Crystal & Symmetry & Case & Theory & Remark & Principal component of A(¹⁷O) with the smallest absolute value [MHz] & Oxygen-17 hyperfine interaction tensor eigenvalue with the middle absolute value [MHz] & Largest-magnitude principal value of the ¹⁷O hyperfine tensor [MHz] & Core-polarisation term of the isotropic ¹⁷O HFCC [MHz] \\
\hline
α-quartz GeO2 & P3121 & Hf on Ge's site next to Hf on Ge's site, charge +1, spin 1/2, about C1 symmetry, nucleus: O with 2 Hf at 2.09 to 2.13 Å, with the most spin & HSE06 & a lower, rearranged state exists & 81.3 & 82.3 & -296 & 107 \\
HfZrO$_4$ & Pc & Mn atom occupying a Hf lattice site, polar orthorhombic phase, Hf and Zr in alternate (001) planes, charge -1, spin 2, about C1 symmetry, nucleus: O with 2 Zr at 2.07 to 2.17 Å, 1 Hf at 2.15 Å and 1 Mn at 2.44 Å, 2.44 Å from the atom with the most spin & HSE06 & - & -4.73 & -4.85 & -9.92 & 0.95 \\